Simulation summary

We ran r2SCAN+rVV10 on a ScSe2S(010) slab in Cmcm, orthorhombic and found that its surface energy is 0.20 J/m2.
We ran r2SCAN+rVV10 on NbCuO3F in P-1, triclinic and found that its formation energy is -2.32 eV/atom.
We ran r²SCAN on GaAu7Ba4F32 in P1, triclinic and found that its shear modulus is 10 GPa and its Young's modulus is 26 GPa.
When a GaZnGeAs3(310) slab in P222_1, orthorhombic is calculated with r²SCAN, the surface energy is 0.76 J/m2.
We ran GW (G0W0@r2SCAN) on AcTmO3 in Pnma, orthorhombic (remark: 4f levels left out) and found that its computed band gap is 6.51 eV.
When a B2 ReTi(111) slab is calculated with r²SCAN, the surface energy is 3.07 J/m2.
When the (10-14) surface of Pb2TeS in R-3m is calculated with r2SCAN+rVV10, the surface energy is 0.36 J/m2.
We ran r²SCAN on a Bi8MnAl7B16O48(001) slab in C2, monoclinic and found that its surface energy is 0.96 J/m2.